Simulation summary

| formula | case | functional | remark | result |
|---|---|---|---|---|
| α-cristobalite SiO2(101) with 4.9 Cl per nm² | RuO4 adsorbed, 1.63 nm² cell, gas at 10 Pa | transition-state theory on HSE06-D3(BJ)//r2SCAN+rVV10 | not checked against measurements | log10 θ_mol,eq (fractional, non-reactive) at 250 °C -7.8 |
| pristine W(110) | MoCl5 adsorbed on a full inhibitor layer of aniline (bound by aniline → C6H6N* + ½ H2; 2.7 per nm²), less one molecule per cell,, 1.48 nm² supercell, gas pressure 10 Pa | transition-state theory on r2SCAN+rVV10 | not checked against measurements; with estimated vibrations | log10 θ_mol,eq (fractional, non-reactive) at 400 °C 0.0 |
| a-HfO₂ with a surface OH coverage of 6.7 per nm² | H2O adsorbed on a full inhibitor layer of 1-octanethiol (bound by OctSH + OH* → C8H17S* + H2O; 4.2 per nm²), 1.19 nm² supercell, gas pressure 10 Pa | transition-state theory on rev-vdW-DF2//r2SCAN+rVV10 | r2SCAN+rVV10 missed its lab check on layers' densities and losses; one patch of a glass that a learned potential made | log10 θ_mol,eq (fractional, non-reactive) at 250 °C -3.5 |
| (111) face of TiN with a complete fluorine adlayer in the bulk-continuation nitrogen sites | MoO2Cl2 adsorbed, 0.93 nm² supercell, gas pressure 10 Pa | transition-state theory on optB88-vdW//r2SCAN+rVV10 | not checked against measurements; includes a rearrangement of the surface | log10 θ_mol,eq (fractional, non-reactive) at 250 °C -11.7 |
| pristine Mo(110) | MoO2Cl2 adsorbed on a full inhibitor layer of pinacolborane (bound by HBpin → BC6H12O2* + ½ H2; 2.6 per nm²), less one molecule per cell,, 1.54 nm² supercell, gas pressure 10 Pa | transition-state theory on optB88-vdW//r2SCAN+rVV10 | not checked against measurements; with estimated vibrations | log10 θ_mol,eq (fractional, non-reactive) at 400 °C 0.0 |
| pristine Ru(0001) | H2O adsorbed on a full inhibitor layer of methanesulfonic acid (bound by MeSO3H → CH3SO3* + ½ H2; 5.7 per nm²), 1.57 nm² supercell, gas pressure 10 Pa | transition-state theory on rev-vdW-DF2//r2SCAN+rVV10 | r2SCAN+rVV10 missed its lab check on layers' densities and losses; the reference surface relaxed to a lower form | log10 θ_mol,eq (fractional, non-reactive) at 250 °C -6.5 |
| bare W₂N(001) isostructural with tetragonal β-Mo₂N | MoO2Cl2 adsorbed on a full inhibitor layer of (dimethylamino)trimethylsilane (bound by SiMe3(NMe2) → SiC5H14N* + ½ H2; 2.0 per nm²), 1.46 nm² supercell, gas pressure 10 Pa | transition-state theory on optB88-vdW//r2SCAN+rVV10 | not checked against measurements; its electronic state is in doubt; the slab has a lower form; with estimated vibrations | log10 θ_mol,eq (fractional, non-reactive) at 400 °C 0.0 |
| amorphous Si2N2O with 1.7 NH2, 3.4 OH and 3.4 NH per nm² | bis(ethylcyclopentadienyl)ruthenium adsorbed on a full inhibitor layer of (dimethylamino)trimethylsilane (bound by SiMe3(NMe2) + H* → SiC3H9* + C2H7N; 2.5 per nm²), less one molecule per cell,, 1.18 nm² cell, gas at 10 Pa | transition-state theory on HSE06-D3(BJ)//r2SCAN+rVV10 | not checked against measurements; one patch of a glass that a learned potential made; the slab has a lower form; with estimated vibrations | log10 θ_mol,eq (fractional, non-reactive) at 250 °C -7.4 |
| bare Cu(111) | (ethylcyclopentadienyl)(pyrrolyl)ruthenium adsorbed on a full inhibitor layer of butanethiol (bound by BuSH → C4H9S* + ½ H2; 6.1 per nm²), less one molecule per cell,, 1.48 nm² cell, gas at 10 Pa | transition-state theory on rev-vdW-DF2//r2SCAN+rVV10 | not checked against measurements; with estimated vibrations | log10 θ_mol,eq (fractional, non-reactive) at 250 °C -9.7 |
| Al₂O₃ (amorphous, bare surface) | bis(ethylcyclopentadienyl)ruthenium adsorbed on a full inhibitor layer of aniline (bound by aniline → C6H6N* + H*; 2.7 per nm²), 1.11 nm² supercell, gas pressure 10 Pa | transition-state theory on HSE06-D3(BJ)//r2SCAN+rVV10 | not checked against measurements; one patch of a glass that a learned potential made; with estimated vibrations | log10 θ_mol,eq (fractional, non-reactive) at 250 °C -1.3 |